ZrRh3Ge2 (P63/mmc, #194); PBEsol+DMFT at 600 K with a fixed double counting; minimum of the magnetic-ion character at the VBM and at the CBM (DMFT, 0 if gapless or if the gap is set by a wide band): 0.00 %
Mn2FeGe3 (P212121, #19), double counting: fixed, bands: pbesol, kelvin: 600; PBEsol+DMFT at 600 K with a fixed double counting; minimum of the magnetic-ion character at the VBM and at the CBM (DMFT, 0 if gapless or if the gap is set by a wide band): 0.00 %
SrPd2Ge2 (I4/mmm, #139), u: 1.0, j: 0.12, double counting: fixed, bands: r2scan, kelvin: 600; r2SCAN+DMFT at 600 K with U = 1 eV, J = 0.12 eV and a fixed double counting; minimum of the magnetic-ion character at the VBM and at the CBM (DMFT, 0 if gapless or if the gap is set by a wide band): 0.00 %
Rh2FeGa (Fm-3m, #225); PBEsol+DMFT at 600 K with a fixed double counting; minimum of the magnetic-ion character at the VBM and at the CBM (DMFT, 0 if gapless or if the gap is set by a wide band): 0.00 %; mean persistent Fe moment (DMFT): 3.00 μB